Calculated properties

compound & space group & functional & result \\
\hline
Pb3SnTe4 & R-3m, No. 166 & DFT (PBEsol) & elastic stiffness constant C33 66.31 GPa; elastic stiffness constant C44 46.81 GPa; νH 0.242; longitudinal wave speed cL in a polycrystal 3.241 km/s; transverse sound velocity vt of the polycrystalline aggregate 1.892 km/s; elastic Debye temperature θD 195.1 K \\
Li2BaSiS4 & I-42m, No. 121 & DFT (PBEsol) & static εr 9.0 \\